Simulation summary

| formula | space group | system | experiment | theory | result |
|---|---|---|---|---|---|
| BaSrCa4SeTe5 | Cm | 1 + 1 superlattice | - | hybrid DFT (HSE06) | crystal density 4.481 g/cc; mean nearest-neighbour (NN) spacing 3.151 Å; lattice parameter along the a axis 7.943 Å; length of lattice vector b 13.76 Å; c lattice constant 7.936 Å; angle β between the conventional lattice vectors a and c 109.6 degrees |
| Ir3Sn | No. 221 | - | - | DFT (r2SCAN) | crystal density 18.59 g/cc; lattice parameter along the a axis 3.961 Å; avg. distance from Ir to its 12 NNs 2.801 Å |
| Fe2CuCo2NiCdGa | Pmm2 | 3 + 3 superlattice | - | DFT-PBEsol | crystal density 9.158 g/cc; mean nearest-neighbour (NN) spacing 2.497 Å; lattice parameter along the a axis 3.796 Å; length of lattice vector b 3.799 Å; c lattice constant 20.14 Å; avg. distance from Ga to its 12 NNs 2.544 Å |
| CuIrAl10 | No. 47 | 2/2 SL | - | DFT (r2SCAN) | crystal density 4.808 g/cc; mean nearest-neighbour (NN) spacing 2.688 Å; lattice parameter along the a axis 2.831 Å; length of lattice vector b 11.24 Å; c lattice constant 11.41 Å; avg. distance from Ir to its 12 NNs 2.674 Å |
| HfVS4 | No. 164 | - | - | rVV10 | crystal density 4.853 g/cc; mean nearest-neighbour (NN) spacing 2.485 Å; lattice parameter along the a axis 3.510 Å; c lattice constant 11.47 Å; avg. distance from S to its 3 NNs 2.485 Å |
| W4RuRhAg2 | Pmma | 2 + 2 superlattice | - | DFT (r2SCAN) | crystal density 15.61 g/cc; mean nearest-neighbour (NN) spacing 2.714 Å; lattice parameter along the a axis 5.477 Å; length of lattice vector b 4.094 Å; c lattice constant 10.96 Å; avg. distance from Ru to its 12 NNs 2.786 Å |
| ordered Mg0.5Cd0.5Te0.5Se0.5 | No. 99 | 2/2 SL | - | DFT (r2SCAN) | crystal density 5.742 g/cc; mean nearest-neighbour (NN) spacing 2.778 Å; lattice parameter along the a axis 4.121 Å; c lattice constant 11.69 Å; avg. distance from Te to its 6 NNs 2.982 Å; avg. distance from Se to its 6 NNs 2.856 Å |
| Nb2CoIrNi8 | No. 31 | 2/2 SL | - | DFT (r2SCAN) | crystal density 10.54 g/cc; mean nearest-neighbour (NN) spacing 2.442 Å; lattice parameter along the a axis 4.657 Å; length of lattice vector b 9.314 Å; c lattice constant 6.587 Å; avg. distance from Ir to its 16 NNs 2.765 Å |
| GeSeS | No. 59 | 4/4 SL | GeSeS (β): density = 3.6 g/cm³ (phase obtained by shock compression) | r2SCAN+D3(BJ) | crystal density 4.273 g/cc; mean nearest-neighbour (NN) spacing 2.307 Å; lattice parameter along the a axis 3.574 Å; length of lattice vector b 3.575 Å; c lattice constant 22.34 Å; avg. distance from S to its 2 NNs 2.257 Å |
| TaTiNbMo3 | P2/c | 2 + 2 superlattice | - | DFT (r2SCAN) | crystal density 10.23 g/cc; mean nearest-neighbour (NN) spacing 2.725 Å; lattice parameter along the a axis 6.469 Å; length of lattice vector b 6.389 Å; c lattice constant 10.17 Å; angle β between the conventional lattice vectors a and c 109.7 degrees |
| ordered Ti3Te0.5S0.5 | No. 12 | 2/2 SL | - | DFT (r2SCAN) | crystal density 5.540 g/cc; mean nearest-neighbour (NN) spacing 2.571 Å; lattice parameter along the a axis 9.680 Å; length of lattice vector b 3.428 Å; c lattice constant 16.15 Å; angle β between the conventional lattice vectors a and c 90.19 degrees |
| CuIrAl4 | No. 123 | 1/1 SL | - | DFT (r2SCAN) | crystal density 6.162 g/cc; mean nearest-neighbour (NN) spacing 2.514 Å; lattice parameter along the a axis 4.120 Å; c lattice constant 5.773 Å; avg. distance from Ir to its 8 NNs 2.518 Å; avg. distance from Cu to its 8 NNs 2.513 Å |
| HfZrZnN | C2/m | 2 + 2 superlattice | - | DFT (r2SCAN) | crystal density 9.483 g/cc; mean nearest-neighbour (NN) spacing 2.303 Å; lattice parameter along the a axis 17.04 Å; length of lattice vector b 3.256 Å; c lattice constant 8.814 Å; angle β between the conventional lattice vectors a and c 90.01 degrees |
| IrTeF | No. 156 | - | - | HSE06+D3 | crystal density 9.924 g/cc; mean nearest-neighbour (NN) spacing 2.424 Å; lattice parameter along the a axis 3.638 Å; c lattice constant 4.946 Å; avg. distance from Te to its 3 NNs 2.510 Å |
| SrCo2Ga | Pmmn | - | - | DFT (r2SCAN) | crystal density 5.640 g/cc; mean nearest-neighbour (NN) spacing 2.515 Å; lattice parameter along the a axis 4.163 Å; length of lattice vector b 6.708 Å; c lattice constant 5.802 Å; avg. distance from Co to its 6 NNs 2.415 Å |
| ordered Ba0.5Ca0.5Mg2Sb2 | No. 67 | 2/2 SL | - | DFT (r2SCAN) | crystal density 4.265 g/cc; mean nearest-neighbour (NN) spacing 2.998 Å; lattice parameter along the a axis 6.367 Å; length of lattice vector b 14.67 Å; c lattice constant 12.70 Å; avg. distance from Ba to its 8 NNs 3.728 Å |
| Ta2Mo2CoIrRh2 | No. 47 | 1/1 SL | - | DFT (r2SCAN) | crystal density 14.30 g/cc; mean nearest-neighbour (NN) spacing 2.717 Å; lattice parameter along the a axis 3.883 Å; length of lattice vector b 3.936 Å; c lattice constant 7.681 Å; avg. distance from Ir to its 12 NNs 2.767 Å |
| ordered Zr0.5Ti0.5SiO4 | No. 51 | 2/2 SL | - | hybrid DFT (HSE06) | crystal density 4.354 g/cc; mean nearest-neighbour (NN) spacing 1.691 Å; lattice parameter along the a axis 6.461 Å; length of lattice vector b 6.452 Å; c lattice constant 5.915 Å; avg. distance from Zr to its 8 NNs 2.171 Å |
| Y2CrFeIn | Pmma | 2 + 2 superlattice | - | DFT (r2SCAN) | crystal density 6.275 g/cc; mean nearest-neighbour (NN) spacing 2.596 Å; lattice parameter along the a axis 13.73 Å; length of lattice vector b 4.427 Å; c lattice constant 6.972 Å; avg. distance from Fe to its 2 NNs 2.130 Å |
| NbAsP | No. 10 | 1/1 SL | - | DFT (r2SCAN) | crystal density 6.426 g/cc; mean nearest-neighbour (NN) spacing 2.527 Å; lattice parameter along the a axis 7.701 Å; length of lattice vector b 3.355 Å; c lattice constant 8.583 Å; angle β between the conventional lattice vectors a and c 112.1 degrees |
| NiPtO4 | No. 164 | 4/4 SL | - | r2SCAN+rVV10 | crystal density 8.280 g/cc; mean nearest-neighbour (NN) spacing 1.958 Å; lattice parameter along the a axis 2.963 Å; c lattice constant 33.53 Å; avg. distance from Ni to its 6 NNs 1.916 Å; avg. distance from Pt to its 6 NNs 2.001 Å |
| ordered Sr0.5Ca0.5NiSnGe2 | No. 38 | 1/1 SL | - | DFT (r2SCAN) | crystal density 6.266 g/cc; mean nearest-neighbour (NN) spacing 2.597 Å; lattice parameter along the a axis 6.330 Å; length of lattice vector b 6.344 Å; c lattice constant 10.20 Å; avg. distance from Sr to its 17 NNs 3.419 Å |
| Mo2Ni3Pt3 | No. 166 | 1/1 SL | - | DFT-PBEsol | crystal density 14.66 g/cc; mean nearest-neighbour (NN) spacing 2.653 Å; lattice parameter along the a axis 5.385 Å; c lattice constant 12.90 Å; avg. distance from Pt to its 12 NNs 2.673 Å; avg. distance from Ni to its 12 NNs 2.673 Å |
| CoIn2 | No. 123 | - | CoIn2 (CuMg2 type, Fddd): density = 8.68 g/cm³ | DFT (r2SCAN) | crystal density 8.306 g/cc; mean nearest-neighbour (NN) spacing 2.660 Å; lattice parameter along the a axis 4.456 Å; c lattice constant 2.905 Å; avg. distance from Co to its 10 NNs 2.709 Å |